compound	space group	case	method	remark	result
VMo0.5P0.5O5	P4/n	random alloy	r2SCAN+U+rVV10	-	cell volume per atom 11.8 Å^3/atom
Nb$_2$Se$_9$	P$\bar{1}$, No. 2	N$_{\mathrm{Se}}$, Wyckoff position 2i (0.08, 0.84, 0.17)	r2SCAN+rVV10 with HSE06 band edges	-	N$_{unpaired}$ (q = +1) 0.00; N$_{unpaired}$ (q = 0) 1; N$_{unpaired}$ (q = -1) 0.00
SrC2-II	C2/c	(11-1) surface, ending in Sr over C, from the bulk band edges	DFT-HSE06	-	CBM depth below vacuum 0.99 eV
Ti$_2$Ru$_3$As$_2$	R3m, No. 160	Ge$_{\mathrm{As}}$, 3a (0, 0, 0.25), allowed μ$_i$ giving the lowest defect ΔH$_f$	r2SCAN with HSE06 band edges	-	formation energy (E$_F$ = E$_g$/2) 0.07 eV
CuGa2AsTe2	I-4m2	(001) surface, ending in half a plane of Cu over Te	r2SCAN+rVV10	-	specific surface energy 0.54 J m-2
FeSi$_2$	Cmce, No. 64	In$_{\mathrm{Si}}$, at (0.13, 0.23, 0.45), Wyckoff 16g, synthesis conditions most conducive to this defect	r2SCAN with HSE06 band edges	-	formation energy (E$_F$ = E$_g$/2) 2.17 eV
Ba$_5$SnTe$_6$	C2/m, No. 12	Sb$_{\mathrm{Sn}}$	r2SCAN+rVV10 with HSE06 band edges	further charges may be stable	trap level E$_t$ − E$_v$ (+/-) 1.66 eV; trap depth E$_c$ − E$_t$ (+/-) 0.64 eV; trap level E$_t$ − E$_v$ (-/2-) 1.98 eV; trap depth E$_c$ − E$_t$ (-/2-) 0.32 eV; trap level E$_t$ − E$_v$ (2-/3-) 2.01 eV; trap depth E$_c$ − E$_t$ (2-/3-) 0.28 eV
Ca4Bi2O	I4/mmm	interstitial O	DFT-HSE06	further charges may be stable	trap level E$_t$ − E$_v$ (0/2-) 0.55 eV; trap depth E$_c$ − E$_t$ (0/2-) 0.88 eV